formula & space group & case & theory & remark & result \\
\hline
ordered Mg0.5Cd0.5Te0.75Se0.25 & C2, monoclinic & F substituting for Se (F_{Se}) & r²SCAN+rVV10 with HSE06 band edges & - & (+1/-1) charge transition level above the VBM 1.57 eV; (+1/-1) charge transition level below the CBM 0.75 eV \\
Ba2MgAs2 (barium magnesium arsenide) & Cmc21, orthorhombic & Mg self-interstitial (Mg_{i}), growth conditions most conducive to defect formation & r²SCAN+rVV10 with HSE06 band edges & further charges may be stable & formation energy (EF = Eg/2) 1.02 eV \\
Ba2IrO5 (barium iridium oxide) & Pnma, orthorhombic & (100) surface plane, outermost layer Ba (out of BaIr), subsurface 2 O, O, Ir (out of BaIr) and BaO, from the bulk band edges & HSE06 hybrid DFT & - & E_vac − E_VBM 5.6 eV \\
KLaS2 & R-3m & Tb on La's site & HSE06 hybrid DFT & 4f levels left out & (+2/0) charge transition level above the VBM 0.39 eV; (+2/0) charge transition level below the CBM 3.09 eV \\
Ba2ZnN2 (barium zinc nitride) & I4/mmm, tetragonal & Zn vacancy (V_{Zn}), growth conditions most conducive to defect formation & r²SCAN with HSE06 band edges & - & formation energy (EF = Eg/2) 0.34 eV \\
Pr4Ga2O9 & P21/c & N on O's site, site 4e at 0.07 0.75 0.89 & r²SCAN with HSE06 band edges & - & no. of unpaired electrons for defect charge +3 2; no. of unpaired electrons for defect charge +2 1; no. of unpaired electrons for defect charge +1 0.00; no. of unpaired electrons for defect charge 0 1; no. of unpaired electrons for defect charge -1 0.00 \\
AgTeO2(NO3) & Pbcn & (120) surface, ending in half a plane of Ag2O4 over O, O, Te, O, N, N, O, Te, O, O, Ag2O4 and O & r2SCAN meta-GGA & - & outward displacement of the outermost Ag atoms relative to the slab centre -0.22 angstrom \\
TlCu2S2 (thallium copper sulfide) & I4/mmm, tetragonal & (001) surface plane, outermost layer a half-occupied layer of Tl, subsurface S & r2SCAN meta-GGA & - & direction-averaged surface stress (tensile positive) 0.1 N/m \\
Ga2GeTe & I-42d, tetragonal & (101) surface plane, outermost layer a half-occupied layer of Ga, subsurface Te & r²SCAN+rVV10 & - & surface energy γ 0.8 J m⁻² \\
Cu2MgSnTe4 (copper magnesium tin telluride) & I-42m, tetragonal & (110) surface plane, outermost layer MgSnTe2, subsurface Cu2Te2 & r²SCAN+rVV10 & - & work function Φ 5.1 eV \\
ordered CaSe0.2S0.8 & C2/m, monoclinic & S vacancy (V_{S}), site multiplicity 4, Wyckoff letter i, coordinates 0.4, 0, 0.1 & r²SCAN with HSE06 band edges & further charges may be stable & no. of unpaired electrons for defect charge +2 0.00; no. of unpaired electrons for defect charge +1 1; no. of unpaired electrons for defect charge 0 0.00 \\
o-hafnium dioxide & Pca21, orthorhombic & Zr–vacancy complex (Zr_{Hf}–V_{Hf}) & HSE06 hybrid DFT & Zr_Hf–v_Hf(-4) may not be converged; Zr_Hf–v_Hf can rearrange into a lower defect; shallow levels aren't counted & most negative stable charge state -4 e \\
SrMgSi (strontium magnesium silicide) & Pnma, orthorhombic & B substituting for Si (B_{Si}), growth conditions most conducive to defect formation & r²SCAN with HSE06 band edges & - & ΔEf(q = 0) with the Fermi energy at the VBM 2.29 eV; ΔEf(q = -1) with the Fermi energy at the VBM 2.30 eV \\
MgP2 & P43212 & Mg vacancy, in the growth that favours it most & r²SCAN with HSE06 band edges & further charges may be stable & ΔEf(q = 0) with the Fermi energy at the VBM 2.66 eV; ΔEf(q = -1) with the Fermi energy at the VBM 3.49 eV; ΔEf(q = -2) with the Fermi energy at the VBM 4.80 eV \\
BaAl2Sb2O7 & R32 & Al on Sb's site, in the growth that favours it most & r²SCAN with HSE06 band edges & further charges may be stable & formation energy (EF = Eg/2) 1.63 eV \\
alpha-Cu2P2O7 & C2/c & (10-1) surface, ending in O over O (out of CuO), O (out of PO), P (out of PO), Cu (out of CuO) and O, from the bulk band edges & r2SCAN meta-GGA & - & E_vac − E_CBM 6.5 eV \\
Cu5Sc5O13 (copper scandium oxide) & P1, triclinic & (211) surface plane, outermost layer O, subsurface O and 2 O, from the bulk band edges & HSE06 hybrid DFT & - & E_vac − E_VBM 6.3 eV \\
HfTeO5 & C2/c, monoclinic & (110) surface plane, outermost layer O, subsurface O and 2 Te, from the bulk band edges & r2SCAN meta-GGA & - & E_vac − E_CBM 5.6 eV \\
GdFe4B (gadolinium iron boride) & P6/mmm, hexagonal & (10-11) surface plane, outermost layer Gd, subsurface Fe and, on the other side, outermost layer Fe, subsurface Fe and 2 Fe & r2SCAN meta-GGA & - & surface energy γ̄ (mean of top and bottom surfaces) 2.18 J m⁻²; mean tensile surface stress τ (in-plane average) 0.8 N/m \\
double perovskite La2ZnPtO6 & - & O vacancy (V_{O}), 4e site (0.35, 0.21, 0.05) & HSE06 hybrid DFT & further charges may be stable & (+2/+1) charge transition level above the VBM 0.39 eV; (+2/+1) charge transition level below the CBM 2.96 eV; (+1/0) charge transition level above the VBM 1.02 eV; (+1/0) charge transition level below the CBM 2.32 eV \\
CdGaPS & R3m & F on S's site & HSE06 hybrid DFT & - & (+1/-1) charge transition level above the VBM 1.64 eV; (+1/-1) charge transition level below the CBM 0.49 eV \\
barium metatantalate (BaTa2O6) & Pbam, orthorhombic & neutral O vacancy (V_{O}), O-rich environment, lattice site 4h, frac. coords 0.2 0.54 0.5 & r2SCAN meta-GGA & - & energy of formation with atoms fixed at their unrelaxed positions 6.21 eV; change in net magnetisation 0.0 μ_B \\
intermetallic Ca2Pd2Ga & C2/c, monoclinic & (11-1) surface plane, outermost layer Ga, subsurface Ca & r2SCAN meta-GGA & - & work function Φ 3.1 eV \\
yttrium cyanamide (Y2(CN2)3) & C2/m, monoclinic & (110) surface plane, outermost layer CN2, subsurface Y & r2SCAN meta-GGA & - & outward displacement of the outermost C atoms relative to the slab centre -0.10 angstrom \\
CaSn(BO3)2 & R-3 & (0001) surface, ending in half a plane of Ca over BO3, from the bulk band edges & r2SCAN meta-GGA & - & E_vac − E_VBM 5.0 eV \\
AgCu2PS4 & Pmn21 & Cl on S's site, site 4b at 0.22 0.66 0.63 & r²SCAN with HSE06 band edges & - & (+1/0) charge transition level above the VBM 0.96 eV; (+1/0) charge transition level below the CBM 1.46 eV; (0/-1) charge transition level above the VBM 1.11 eV; (0/-1) charge transition level below the CBM 1.32 eV \\
VB3 (vanadium boride) & C2/m, monoclinic & (010) surface plane, outermost layer VB3, subsurface VB3 & r2SCAN meta-GGA & - & surface energy γ 3.6 J m⁻² \\
Hf6C5O & C2/m, monoclinic & (10-1) surface plane, outermost layer Hf6C5O, subsurface Hf6C5O & r2SCAN meta-GGA & - & surface energy γ 1.8 J m⁻² \\
K5AuP2 (potassium gold phosphide) & P63/mmc, hexagonal & (10-11) surface plane, outermost layer K, subsurface K, K and KP, from the bulk band edges & HSE06 hybrid DFT & - & E_vac − E_VBM 2.0 eV \\
La3Ir0.75Nb0.25O7 & Cmcm, orthorhombic & statistically disordered mixed crystal & r2SCAN meta-GGA & - & mean first-shell distance R for Ir–O pairs 1.99 angstrom; mean first-shell distance R for Nb–O pairs 2.00 angstrom \\
In0.625Mn0.375N & P63mc & random alloy & r2SCAN meta-GGA & - & mixing enthalpy 90.4 meV/atom; solid-solution interaction parameter W 0.772 eV per shared site; crystallographic density Dx 6.31 g/cm³; excess volume over the linear Vegard interpolation between end members 1.8 % \\
zinc(II) selenide (ZnSe) & - & Cr_{i} diffusion, zinc-blende, charge state +2, unpaired electrons: 4 & RPA+ on r²SCAN's orbitals & this method missed its lab check & migration energy for three-dimensional diffusion 0.74 eV \\